Calculated properties

- LiLa2YHfTiO9 (P-1), (01-1) surface: r2SCAN surface energy γ 1.3 J/m2
- Sn2F (Cmmm), no spin: r2SCAN+rVV10 calculated E_g 0.0 eV
- Ba3Mn4Zn4As4Te5 (P42/mmc): r2SCAN+rVV10 shear modulus 26 GPa, Young modulus 67 GPa
- BaCu3O5Sb (P2/c), non-spin-polarized: r2SCAN volume per atom 15 Å³/atom
- rock-salt niobium carbide (Fm-3m): r2SCAN ρ_calc 7.74 g/cc, atomisation energy per atom 7.66 eV per atom, Fermi-level density of states 0.35 per eV per atom [experiment: density 7.82 g/cm³ (face-centred cubic), cohesive energy 1570 kJ/mol (B1)]
- CsEu2F7 (Fd-3m): r2SCAN+rVV10 ρ_calc 5.39 g/cc, E_hull (compound itself excluded from the hull) 18 meV/atom, atomisation energy per atom 5.02 eV per atom
- N3OSbZr2 (P-3m1): r2SCAN ρ_calc 4.88 g/cc, E_hull (compound itself excluded from the hull) 400 meV/atom, atomisation energy per atom 5.77 eV per atom
- LiN4Nb2Ta (Pnn2), (100) facet: r2SCAN surface energy γ 2.3 J/m2